First-principles data

rev-vdW-DF2 gives adsorbed CH3CH2OH → adsorbed CH3CHOH + adsorbed H on Ir(111) bearing 2.5 Me-amd ligands per nm² (1.61 nm² cell, Me-amd: N,N'-dimethylacetamidinate) (remark: not checked against measurements) a reaction energy with each species adsorbed separately of 0.00 eV.